cubic VCoSi (space group F4̄3m), point defect Pd_Co, 25% Pd-doped; DFT (PBEsol); calculated largest Eg near the Fermi energy: 0.546 eV; calculated E_gap (HOMO-LUMO): 0.000 eV
ZrSSe (space group P3m1), sheet, 4 layers; PBE+D3(BJ) (remark: doubtful); ionisation energy: 5.69 eV